With r2SCAN+rVV10, we obtain for Cu9Sc5Se12 (space group Cm) a formation energy of -1.00 eV per atom.